First-principles data

r2SCAN with half a core hole gives an O atom (of a hydroxyl; neighbours In at 2.18 Å (which has 6 O), In at 2.19 Å (6 O); H at 0.981 Å; 0.98 Å from the defect) at interstitial H (charge +1; as a hydroxyl; nearest metals In at 2.7 Å, In at 2.7 Å, In at 2.7 Å, Ga at 3.0 Å and In at 3.3 Å) in amorphous In-Ga mixed oxide with a molar In-to-Ga ratio of 1:1 (1 eV smearing, energy calibration from the experimental ZnO peak position) (remark: such values missed their lab check; a learned potential made the glass) a X-ray absorption onset E$_{onset}$ at the O K edge (0.25 Mb criterion) of 532.92 eV, an O K-edge XAS centroid (528–548 eV) of 539.96 eV, a location of the 1st of 2 maxima in the O K-edge absorption cross-section of 534.4 eV and an O K-edge NEXAFS peak energy (2nd peak out of 2) of 540.1 eV.

r2SCAN with half a core hole predicts that an O atom (neighbours Zn at 1.92 Å (which has 4 O), Zn at 1.96 Å (4 O), In at 2.27 Å (5 O), In at 2.27 Å (6 O); 2.49 Å from the defect) at an O vacancy (charge +2; the missing O was bonded to 2 In and 1 Zn; nearest metals In at 2.2 Å, Zn at 2.5 Å, Ga at 2.9 Å, In at 3.4 Å and Zn at 3.5 Å) in a-InGaZnO$_4$ obtained at a quenching rate of 3 K ps⁻¹ (1 eV smearing, energy calibration from the experimental ZnO peak position) (remark: such values missed their lab check; a learned potential made the glass) has a X-ray absorption onset E$_{onset}$ at the O K edge (0.25 Mb criterion) of 531.35 eV, an O K-edge XAS centroid (528–548 eV) of 538.70 eV, a location of the 1st of 4 maxima in the O K-edge absorption cross-section of 532.7 eV, an O K-edge NEXAFS peak energy (2nd peak out of 4) of 535.0 eV, an oxygen K-edge NEXAFS peak position (3rd peak out of 4) of 538.8 eV and an energy position of peak 4 of 4 in the O K-edge X-ray absorption near-edge structure of 542.3 eV.